Task: estimate the PBEsol result for PbSi2C3 (P3m1).
Answer: volume 12.7 Å³/atom

Q: What does MACE-MPA-0 (machine-learned potential) give for ordered Ge0.5Si0.5O2 (C2)?
A: The volume is 16.5 Å³/atom.

Task: estimate the PBEsol result for ordered In0.5Ga0.5S (Pmn21).
Answer: lattice constant a 3.772 Å, lattice constant b 4.466 Å, lattice constant c 10.14 Å, density 4.834 g/cm³ and mean distance to the nearest neighbour 2.383 Å

Q: What does MEAM (force field) give for Co3Fe (C2/m) (ε_biax = -2.4% in the (001) plane)?
A: The energy relative to the unstrained cell is 11.30 meV/atom and the mean in-plane stress, positive in tension is -7.102 GPa.

Task: estimate the HSE06@PBE result for orthorhombic ZnSiN2 (+3% strain along the [010] axis, no transverse cell relaxation).
Answer: calculated band gap 4.31 eV

Task: estimate the PET-OMat-S (machine-learned potential) result for ScTaO4 (C2/c).
Answer: lowest optical phonon at the zone centre (negative if imaginary) 97.07 cm⁻¹

Task: estimate the PET-MAD-S 1.6+D3(BJ) (machine-learned potential) result for SbAsF6 (Pm) (remark: doubtful: it relaxed to a cell whose proportions differ from the given one's by over 8%).
Answer: lowest optical phonon at the zone centre (negative if imaginary) 45.28 cm⁻¹

Q: What does PBEsol give for ZrTiN2 (R-3m)?
A: The density of states within about 0.2 eV of the Fermi level is 0.346 states/eV per atom.

Q: What does PBE give for KBiHf2O6 (C2/m)?
A: The mean distance from the Hf site to its 5 nearest neighbours is 2.052 Å.

Q: What does PET-OMAD-S+D3(BJ) (machine-learned potential) give for ordered GaSe0.75S0.25 (P3m1) (ε_biax = -4.5% in the (0001) plane)?
A: The volume is 20.7 Å³/atom.

Q: What does SCAN give for La3AlO6 (R32)?
A: The calculated band gap is 4.17 eV.

Task: estimate the SevenNet-0 (machine-learned potential) result for Pb2NbTaO6 (P4/mmm) (remark: without LO-TO splitting).
Answer: top optical phonon 530 cm-1

Task: estimate the PBEsol result for Ga5AlN6 (P3m1).
Answer: volume 11.2 Å³/atom

Task: estimate the vdW-DF result for MgV2O6 (C2/m).
Answer: calculated band gap 2.47 eV

Q: What does PBE give for filled skutterudite SrFe4Sb12?
A: The energy of formation is -0.17 eV/atom.

Task: estimate the MACE-MPA-0 (machine-learned potential) result for Ag3Cu3Sn2 (P-6m2) (under uniaxial strain of +1.2% in the [1-100] direction).
Answer: volume 17.1 Å³/atom